DFT results

Formula	Symmetry	Case	Functional	Remark	Result	observed
monoclinic SnTiHf₂O₈	P2, No. 3	-	LDA	doubtful	hole mass (harmonic mean over directions) 3.760 m_e	-
orthorhombic TiSiO₄ (titanium orthosilicate)	Pmc2₁, No. 26	-	LDA	doubtful	hole mass (harmonic mean over directions) 1.638 m_e	-
orthorhombic Al₃ScGa₄P₈	Fmm2, No. 42	-	PBEsol	-	hole mass (harmonic mean over directions) 0.463 m_e; energy of mixing from GaAlP2 and GaScP2 in the P-4m2 structure 18.55 meV/atom	-
trigonal AlInP₂	P3m1, No. 156	-	PBEsol	-	hole mass (harmonic mean over directions) 0.296 m_e	-
monoclinic GaIn₂As₃	Cm, No. 8	-	r2SCAN	doubtful: the gap is so narrow that the bands may be inverted	hole mass (harmonic mean over directions) 0.047 m_e	-
rhombohedral HgMgS₂	R3m, No. 160	-	GLLB-SC	-	hole mass (harmonic mean over directions) 0.406 m_e	-
CdCl2	R-3m	sheet, 2 layers	r2SCAN+D3(BJ)	doubtful	hole mass (harmonic mean over directions) 1.162 m_e	-
orthorhombic MoWO₆	Pmn2₁, No. 31	2D form, 3 layers	rVV10	-	hole mass (harmonic mean over directions) 1.230 m_e	-
monoclinic Ga₈P₆AsSb	Cm, No. 8	-	PBE	-	hole mass (harmonic mean over directions) 0.166 m_e	-
monoclinic ZrHfGe₂O₈	Pm, No. 6	-	PBE	doubtful	hole mass (harmonic mean over directions) 3.156 m_e	-
gamma-gallium monoselenide	R3m, No. 160	-	vdW-DF-cx	-	hole mass (harmonic mean over directions) 0.262 m_e	GaSe (phase not stated): hole mass 0.5 m_e (density-of-states, approximate value, p-type, Hall constant)
orthorhombic NbBi₂Li₄SbO₁₂	Imm2, No. 44	-	LDA	doubtful	hole mass (harmonic mean over directions) 3.451 m_e	-